Q: What does transition-state theory on rev-vdW-DF2//r2SCAN+rVV10 (no better than guessing on published processes) give for the initial uptake of RuO4 after the inhibitor benzenethiol (100 Pa; a layer with a one-molecule gap in each cell wherever it stays) on bare TiN(100) versus amorphous Si3N4 with 4.3 NH2 and 4.3 NH per nm² (precursor at 10 Pa) (remark: this method missed its lab check on sticking probabilities; first steps on ideal surfaces, not a film's selectivity; one patch of a glass that a learned potential made; the limits are for a further step that takes 1 s or no time; the slab has a lower form; this approach missed its lab check on selectivity; uptake on TiN(100) is rough)?
A: The lower bound on log10 of the TiN(100):Si3N4 uptake-rate ratio at 350 °C is 7.8 and the log10 of the TiN(100)/Si3N4 uptake rate ratio, upper limit, at 350 °C is 10.1.